When L11 PtCu (at 1.5 GPa) is calculated with r²SCAN, the volume change is -0.682 %. We ran GGA-PBEsol on Ruddlesden-Popper distrontium titanate (at 2 GPa) and found that its volume change is -1.383 %. When dolomite CaMgC2O6 (R-3) (at 9 GPa) is calculated with GGA-PBEsol, the volume change is -7.845 %. We ran GGA-PBEsol on layered hexagonal MgMoN2 (at 8 GPa) and found that its volume change is -2.824 %.